Calculated properties

Task: estimate the PBEsol result for a (010)-oriented surface of CoTi in Pnma (film thickness 6.1 Å).
Answer: work function Φ 4.51 eV

Q: What does AM05 give for a (112̄0)-oriented surface of CoCuPt₂ in R3m (film thickness 8.0 Å)?
A: The work function Φ is 4.59 eV.

Q: What does r2SCAN give for the (100) surface of Mn3Zn2Ga2 in C2/m (9.0 Å film)?
A: The work function Φ is 4.20 eV.

Q: What does PBEsol give for the (110) surface of MnFe2PtNi2 in P4mm (3.7 Å film) (remark: not the ground state)?
A: The work function Φ is 4.81 eV.

Task: estimate the LDA result for a (010)-oriented surface of Cr₂V in Cmcm (film thickness 6.1 Å).
Answer: work function Φ 4.76 eV

Q: What does HISS give for a (001)-oriented surface of FeSc₄Te in C2/c (film thickness 10.1 Å)?
A: The work function Φ is 3.28 eV.

Q: What does PBEsol give for a (101)-oriented surface of LaNi₄Si₂ in I4/mcm (film thickness 10.3 Å)?
A: The work function Φ is 3.53 eV.

Q: What does PBEsol give for a (100)-oriented surface of MoTa₃ in C2/m (film thickness 9.2 Å)?
A: The work function Φ is 4.74 eV.

Q: What does LDA give for the (11-20) surface of MnIr3 in P-6m2 (8.0 Å film) (remark: doubtful)?
A: The work function Φ is 4.74 eV.

Task: estimate the r2SCAN result for the (110) surface of MgRuIrSn in F-43m (8.9 Å film).
Answer: work function Φ 4.50 eV

Q: What does PBEsol give for a (311)-oriented surface of α-Cr (film thickness 3.8 Å) (remark: doubtful)?
A: The work function Φ is 4.08 eV.
In the lab, Cr (Im-3m) shows a work function of 4.4 eV (polycrystal, preferred literature value).

Q: What does PBEsol give for a (100)-oriented surface of CoGeLaN in P4/nmm (film thickness 7.6 Å)?
A: The work function Φ is 3.22 eV.